CaCu3O4 (#223) by r2SCAN -> mean on-site interatomic force constant (IFC) for Ca 155 N/m, mean on-site interatomic force constant (IFC) for Cu 210 N/m, mean on-site interatomic force constant (IFC) for O 174 N/m
HgBeSe2 (#115) by r2SCAN -> highest piezoelectric harvester figure of merit 1.1 GPa
SrVO2(PO4) (P21/c), holes by HSE06+SOC (remark: The holes are so heavy that they may hop rather than move in bands, which the calculation assumes) -> Seebeck coefficient at 600 K and a carrier concentration of 1e+18 cm⁻³ 762 μV K⁻¹, Seebeck coefficient at 600 K and a carrier concentration of 1e+19 cm⁻³ 563 μV K⁻¹, Seebeck coefficient at 600 K and a carrier concentration of 1e+20 cm⁻³ 366 μV K⁻¹, Seebeck coefficient at 600 K and a carrier concentration of 1e+21 cm⁻³ 176 μV K⁻¹
MnTi(BO3)2 (#148), at 300 K by r2SCAN+U -> phonon frequency at 50% of cumulative κ_lat (grain size 100 nm) 126 cm-1, phonon frequency at 90% of cumulative κ_lat (grain size 100 nm) 276 cm-1